When BaTiN2 in P4/nmm is calculated with r²SCAN (remark: doubtful), the effective mass of electrons is 0.31 mₑ.

We ran GGA-PBEsol on trigonal BaSr2Sb2 in No. 164 (remark: doubtful: two programs disagree under PBEsol) and found that its effective mass of electrons is 0.54 mₑ.

We ran LDA on orthorhombic MgHgCdS3 in No. 44 and found that its effective mass of electrons is 0.12 mₑ.

We ran GGA-PBEsol on orthorhombic RbAgH2I4 in No. 23 and found that its effective mass of electrons is 0.30 mₑ.

We ran r²SCAN+D3(BJ) on Li2CaI4 in Cmmm and found that its effective mass of electrons is 0.68 mₑ.

We ran r²SCAN+D3(BJ) on trigonal GaB2P2Sb in No. 156 and found that its effective mass of electrons is 0.33 mₑ.

We ran r²SCAN+D3(BJ) on MgGeO3 in P21/m and found that its effective mass of electrons is 0.38 mₑ.

We ran TASK on hexagonal BaMgPH in No. 186 and found that its effective mass of electrons is 0.41 mₑ.